{"formula": "rocksalt SrO", "sg": "Fm-3m", "case": "substitutional silver impurity at the strontium site, with 6.25% silver", "xc": "WC", "remark": "doubtful", "net spin moment of the cell [μB]": 1, "largest spin moment on one atom [μB]": 0.226}
{"formula": "ordered Ge0.5Si0.5O2", "sg": "Cmmm", "case": "substitutional silver impurity at the silicon site, site fraction 1/4", "xc": "PBE+D3(BJ)", "remark": "doubtful", "net spin moment of the cell [μB]": 0.500, "largest spin moment on one atom [μB]": 0.172}
{"formula": "AlTaO4", "sg": "P2/c", "case": "neutral Ta vacancy, 24-atom cell", "xc": "GGA-PBE", "net spin moment of the cell [μB]": 5.002, "largest spin moment on one atom [μB]": 0.712}
{"formula": "GaAlPAs", "sg": "P3m1", "case": "substitutional sulfur impurity at the arsenic site, site fraction 1/9", "xc": "r²SCAN", "remark": "doubtful", "net spin moment of the cell [μB]": 0.357, "largest spin moment on one atom [μB]": 0.020}
{"formula": "KNbCl6", "sg": "P21", "case": "substitutional hafnium impurity at the niobium site, site fraction 1/4", "xc": "GGA-PBE", "remark": "doubtful", "net spin moment of the cell [μB]": 0.486, "largest spin moment on one atom [μB]": 0.081}
{"formula": "PbTiO3", "sg": "Cmm2", "case": "N substituting for O (2-fold site), under -2.4% of biaxial strain in the (110) plane, 1 in 24", "xc": "LDA", "net spin moment of the cell [μB]": 1, "largest spin moment on one atom [μB]": 0.589}
{"formula": "Ca2Ge", "sg": "Fm-3m", "case": "neutral Ca interstitial, 48-atom cell", "xc": "HSE", "net spin moment of the cell [μB]": 2, "largest spin moment on one atom [μB]": 0.039}
{"formula": "Ga3AlO6", "sg": "R3", "case": "neutral Ga vacancy (site 3 of 3), 40-atom cell", "xc": "PW91", "net spin moment of the cell [μB]": 3, "largest spin moment on one atom [μB]": 0.286}